DFT results

| crystal | symmetry | functional | bare conduction-electron plasma energy Ep [eV] | lowest unscreened intraband plasma energy over electric-field directions [eV] | localized surface plasmon resonance quality factor −ε1/ε2 at 633 nm | total solar absorptance of an opaque surface [%] | luminous transmittance of a 10 nm thick film [%] | hyperbolic bandwidth [eV] |
|---|---|---|---|---|---|---|---|---|
| NbPd4Pt4 | I4/mmm | r²SCAN | 5.08 | 4.49 | 0.11 | 32 | 12 | 0.00 |